First-principles data

amorphous SiO$_2$ with a surface F coverage of 4.1 nm⁻², etch step (*O)2SiF2 + HF(g) + HF(g) → (*O)SiF3 + *OH + HF(g) (HF breaking the Si-O back bond, with a second HF as the proton's relay), at the Si atom initially bonded to two F (1.56, 1.58 Å) and two O (1.60, 1.61 Å), 1.61 Å bond cleaved, 1.45 nm² surface cell
functional: r²SCAN+rVV10
remark: one patch of a glass that a learned potential made; one site of one small amorphous model; the surface is metastable, as it has a lower form
change in outward dipole moment per cell from the initial surface to the transition state: 0.06 e Å
post-reaction outward dipole of the simulation cell minus that of the pre-reaction surface (any gas-phase product excluded): 0.10 e Å

amorphous In-Ga-Zn oxide (In:Ga:Zn = 3:1:1), Ga atom (neighbours O at 1.83, 1.88, 2.03 and 2.14 Å; nearest metal In at 3.02 Å; 1.83 Å from the defect) at an O vacancy (charge +1; the missing O was bonded to 2 In and 1 Ga; nearest metals Ga at 1.8 Å, In at 2.0 Å, In at 2.9 Å, In at 3.3 Å and Zn at 3.3 Å)
functional: r2SCAN meta-GGA
remark: not checked against measurements; a learned potential made the glass; this method's Ga and In couplings were 30 to 70% too small in two measured radicals; the isotropic part lacks core polarization; this form is never the stable one in HSE06
isotropic ⁶⁹Ga hyperfine interaction A$_{iso}$: 1014 MHz
⁶⁹Ga hyperfine tensor principal component with the smallest absolute value: 977 MHz
⁶⁹Ga HFC tensor principal value of intermediate magnitude: 979 MHz
⁶⁹Ga hyperfine coupling A$_{zz}$ (largest-magnitude principal value): 1087 MHz

a-InGaZnO$_4$ (cooling rate 270 K/ps), O atom (bonded to 2 In and 1 Zn at 1.94 to 2.06 Å), quenched, defect-free, sample ID 2
functional: HSE06 on r²SCAN geometries
remark: such values missed their lab check; a learned potential made the glass
¹⁷O quadrupolar coupling constant C_Q: 5.61 MHz

gaseous V(O)H, name: hydridooxovanadium
functional: ωB97M-V//ωB97X-D3(BJ)
V(3d) character of the hole left by vertical ionisation: 78 %
V(4s) character of the hole left by vertical ionisation: 12 %
H(1s) character of the hole left by vertical ionisation: 7 %
RMS radius of the orbital vacated by vertical ionization: 1.2 Å

amorphous Ga-Zn oxide (Ga:Zn = 1:2), O atom (of a hydroxyl; neighbours Ga at 1.85 Å (which has 4 O), Zn at 1.97 Å (4 O); H at 1.010 Å; 1.01 Å from the defect) at interstitial H (charge -1; as a hydroxyl; nearest metals Zn at 2.4 Å, Ga at 2.4 Å, Zn at 2.4 Å, Zn at 2.7 Å and Zn at 2.7 Å)
functional: LAK ΔSCF on r²SCAN geometries
remark: a learned potential made the glass; metals trap two of the electrons, and in HSE06 such forms are almost never as stable as charge +1; without the cell's charged background, about 0.2 eV higher per unit of positive charge
O 1s chemical shift in binding energy, referenced to the average of all O sites in the defect-free film: 0.87 eV

aqueous conversion of [Cd(C2O4)(H2O)4] (octahedral, singlet, ligand bound by 2 carboxyl O) to [Cd(C2O4)(H2O)5] (capped trigonal prismatic, singlet, ligand bound by 2 carboxyl O), balanced by liquid water; ligand, in any protonation state: oxalate
functional: ωB97M-V/SMD//B3LYP-D4 with 12 explicit outer waters and a learned potential's vibrations
remark: not checked against measurements; unsure by about 10 kJ/mol
Gibbs energy change under standard-state conditions at 25 °C: 12.0 kJ mol⁻¹

hydroxylated monoclinic HfO2(-111), with 2.3 terminal OH and 2.3 bridging OH per nm², surface Hf atom (bonded to 6 O, and to O of the adsorbate; 1.6 Å below the adsorbate-free surface's top heavy atom) beside the adsorbed product of the step O-H* + Hf(MeCp)2Me(OMe) → O-Hf(MeCp)Me(OMe)* + MeCpH, coverage 0.76 per nm²
functional: r²SCAN ΔSCF on r²SCAN+rVV10 geometries
remark: its lab check passed, but had no case like this; its calibration, in a metal, may not carry over; the product may have lower forms; less sure for a transition metal in a compound
Hf 4f7/2 binding energy (referenced to the vacuum level of the adsorbate-free surface, calibrated to one measured line): 21.48 eV

reaction HfHF$_2$(g) + e⁻ → HfF$_2$⁻(g) + H(g)
functional: B2GP-PLYP-D3(BJ)//ωB97X-D3(BJ)
remark: not checked against measurements
minimum energy thermochemically required for the reaction at 0 K: 2.06 eV